Simulation summary

r2SCAN run on monoclinic MnAsO4 [P2_1/c] finished: bulk modulus = 73 GPa
r2SCAN run on orthorhombic Ti2Bi2O7 (001) [Ima2] finished: surface energy = 0.84 J/m2
r2SCAN run on tetragonal SeO2 [I4/m] finished: electronic permittivity by r2SCAN = 2.82
r2SCAN run on orthorhombic RuThY2 [Pnma] finished: calculated band gap = 0.00 eV
r2SCAN run on rhombohedral Zn15Cu2Zr2 (10-14) [R-3m] finished: surface energy = 1.36 J/m2
r2SCAN+D4 run on tetragonal Al2FrSbTe2 [P-4m2] finished: density = 5.21 g/cm³, energy above competing phases = 53 meV/atom
r2SCAN run on monoclinic BaZnPO4F [Cc] finished: density = 4.71 g/cm³, energy above competing phases = 29 meV/atom, cohesive energy = 5.19 eV/atom
r2SCAN run on trigonal GaScAgYO5 (10-10) [P31m] finished: ionization energy = 4.97 eV
HSE06 run on triclinic Li2NaGe3SeS5 [P-1] finished: volume = 23.5 Å³/atom
vdW-DF3-opt2 run on rhombohedral Mg2SbBr4 [R-3m] finished: volume = 28.1 Å³/atom
r2SCAN run on tetragonal Sc35GeN32 [P4/mmm] finished: energy of formation = -2.08 eV/atom
r2SCAN run on rhombohedral Ni13Ca4 [R-3m] (remark: the magnetic order is undecided) finished: net moment = 0.00 μB/atom
r2SCAN run on hexagonal Na4Ga3Ge3O13H [P6_3] finished: energy of formation = -1.88 eV/atom
r2SCAN run on monoclinic TaMg2N3 [P2_1/c] finished: bulk modulus = 179 GPa
r2SCAN+rVV10 run on trigonal Sc7Sb3Te6 [P-31m] finished: density = 5.37 g/cm³, energy above competing phases = 6 meV/atom, cohesive energy = 4.63 eV/atom, states at Fermi level = 0.11 per eV per atom
r2SCAN run on Hf2Zn2GeSi [Pmn21] finished: volume = 16.3 Å³/atom